Ge dangling bond (backed by two Si and one Ge) with N in place of the Ge near the interface of SiO2 on relaxed Si0.25Ge0.75(001), 0.9 Å into the Si0.25Ge0.75 from interface 1
functional: TASK
remark: one site in one model; shallow levels aren't counted
stable charge state at the VBM of Si$_{0.25}$Ge$_{0.75}$: 0.00 e
equilibrium charge state with E$_{F}$ at the conduction band edge of Si$_{0.25}$Ge$_{0.75}$: -2 e